Calculated properties

Compound; Space group; System; Method; Remark; Result
Pb3F5Br; Cmc21; at 4.5 GPa; SCAN; -; hole mass (harmonic mean over directions) 3.492 m_e
Zr2Se3S3; -; sheet; PBE; -; calculated band gap 0.4 eV
ordered Mg0.75Cd0.125Zn0.125O; No. 10; +0.5% biaxial strain in the (010) plane; vdW-DF-C09; -; calculated smallest direct gap 2.666 eV
ScSnSe2I; I-4m2; -; LDA; without LO-TO splitting; highest zone-center phonon frequency 261 cm-1